Computed values

compound, symmetry, system, method, computed min. direct gap [eV]
HgZnSe2, Pna21, "(100) surface, 14.3 Å film", BLYP+D3, 0.878
PbO2, -, "(110) film, about 9 Å thick, with S for the outermost O", DFT (PBEsol), 0.648
calcium metaniobate (CaNb2O6), C2/m, "(010) facet, 7.6 Å thick film", HSE12s, 5.501
HgIn4As4Se, R3m, "(11-20) surface, 6.5 Å film", DFT (PBEsol), 0.829